Computed values

Q: What does RPBE give for rhombohedral GaAlPSb [#160] (under -2.25% of biaxial strain in the (0001) plane (on the ordered crystal's own axes))?
A: The density of states within about 0.4 eV of the Fermi energy is 0.055 states/eV per atom.

Q: What does MACE-MPA-0 (machine-learned potential) give for cubic Be2MnCo [#225]?
A: The mean atomic volume is 9.4 Å^3/atom.

Task: estimate the PBEsol result for neutral Vac_Co in rhombohedral PtCoO2 [#166] (28-atom cell).
Answer: density of states within about 0.4 eV of the Fermi energy 0.489 states/eV per atom

Q: What does PBE+D3(BJ) give for monoclinic Mo2ReS3Se3 [#8]?
A: The mean atomic volume is 18.2 Å^3/atom.

Task: estimate the PBE result for rhombohedral SnGeSeTe [#160].
Answer: cell parameter a 4.241 Å and lattice parameter c 21.70 Å

Q: What does LDA give for Al_Si (next to 1 Si and 3 Sn) in trigonal ordered Si0.5Ge0.25Sn0.25 [#156] (1 in 18) (remark: doubtful: it includes the strain energy of another functional's geometry)?
A: The energy of substitution is 0.36 eV.

Q: What does MACE-MPA-0 (machine-learned potential) give for trigonal Ti4Mo3WC4N4 [#156]?
A: The mean atomic volume is 10.2 Å^3/atom.

Q: What does PBEsol give for orthorhombic Co3NiSi8 [#65]?
A: The density of states within about 0.4 eV of the Fermi energy is 0.255 states/eV per atom.

Task: estimate the MACE-MPA-0 (machine-learned potential) result for VMnP [P4/nmm].
Answer: bulk modulus K 179 GPa

Q: What does PBEsol give for orthorhombic YSc2InAlN5 [#44]?
A: The hole effective mass (harmonic mean over directions) is 0.435 mₑ.

Task: estimate the PBE+D3(BJ) result for trigonal ordered SnS1.5Se0.5 [#156].
Answer: cell parameter a 3.709 Å and lattice parameter c 23.51 Å

Task: estimate the SevenNet-l3i5 (machine-learned potential) result for substitutional vanadium on the silicon site (site 6 of 6) in trigonal Si6CGe5 [#156] (1 in 18).
Answer: energy of substitution 2.16 eV

Q: What does MACE-MPA-0+D3(BJ) (machine-learned potential) give for orthorhombic NaLiCu2Hf4Se10 [#38] (remark: doubtful: the cell and its end members may not have kept one structure)?
A: The formation energy referenced to the Cmcm phases of NaCuHf2Se5 and LiCuHf2Se5 is 2.261 meV per atom.

Q: What does PBEsol give for orthorhombic HfSn2GeO8 [#71]?
A: The formation energy is -2.15 eV atom⁻¹.

Q: What does PBEsol+D3 give for a neutral Pb-on-Ge antisite in PbGeO3 [R-3c] (40-atom cell)?
A: The calculated HOMO-LUMO gap is 0.192 eV.

Q: What does PBEsol give for neutral O_i in L12 Pt3Pb [#221] (32-atom cell, Pb-rich)?
A: The energy of formation is 1.34 eV.

Task: estimate the PBEsol result for a wurtzite aluminium nitride(11-20) slab (7.8 Å film).
Answer: ionisation energy 5.72 eV
When AlN (P63mc) is measured, the ionisation energy is 9.5 eV (air-exposed epitaxial film, unchanged after sputter and anneal, synchrotron ARUPS).

Q: What does r²SCAN give for a neutral Nb vacancy (site 1 of 3) in NbMo [Cmm2] (24-atom cell)?
A: The mean outward relaxation of the nearest neighbours around the defect is -0.022 Å and the largest host-atom relaxation distance is 0.076 Å.

Q: What does PBEsol give for rhombohedral Ba2CuO2Br [#166]?
A: The cell parameter a is 4.278 Å and the lattice parameter c is 28.94 Å.
As measured, it has a = 4.281, c = 29.417 Å.

Q: What does PBE give for a neutral H interstitial in A15 Nb3Pb [Pm-3n] (32-atom cell) (remark: doubtful)?
A: The density of states within about 0.4 eV of the Fermi energy is 0.954 states/eV per atom.

Q: What does PBE give for a trigonal Cd2PI(11-20) slab [#156] (4.3 Å film)?
A: The electron affinity (EA) is 3.25 eV.

Q: What does r2SCAN+rVV10 give for N_O in cubic Ba2ZrSnO6 [#225] (1 in 24)?
A: The total magnetization of the cell is 1 μB and the maximum local spin moment is 0.538 μB.

Q: What does PBE give for Al substituting for Ni in CoPt2NiSi4 [Pm] (1 in 4)?
A: The density of states within about 0.4 eV of the Fermi energy is 0.321 states/eV per atom.

Q: What does r²SCAN give for Fe4C [Pm-3m]?
A: The density of states within about 0.4 eV of the Fermi energy is 0.801 states/eV per atom, the spin polarization ratio near the Fermi energy is -33.61 % and the maximum local spin moment is 3.099 μB.